Calculated properties

At the r2SCAN on r2SCAN+rVV10 geometries level, an Al atom (in C4H10AlO4; bonded to O and C, and to 2 O of the surface) of the adsorbed product of the step O-AlMe(OiPr)* + O3 → O-Al(OiPr)(CH2-OOOH)* (earlier: AlMe2(OiPr) monomer binds at O-H and loses Me as CH4) on SiO2(101) (α-cristobalite, single SiOH: 4.9 nm⁻²) (coverage = 0.61/nm2) (remark: the product may have lower forms) shows a Bader charge of Al (ground state) of 2.43 e, a Bader charge of Al (with the core hole, counting its charge) of 2.78 e and an adsorbate's gain of Bader electrons with the core hole (which overstates the charge transfer) of 0.24.
According to HSE06 ΔSCF on r2SCAN geometries, a Zn monovacancy next to Sn substituting for In (V_Zn–Sn_In) in IGZO (P2/m, No. 10) (Ga and Zn ordered in rows, charge -1, on the In site with 6 O at 2.17 to 2.23 Å, atom: Sn with 6 O at 2.02 to 2.16 Å, part of the defect) (remark: such values missed their lab check, which had only other elements) has a core-level Sn 3d binding-energy shift (relative to Sn on Ga's site at charge +1) of -0.99 eV.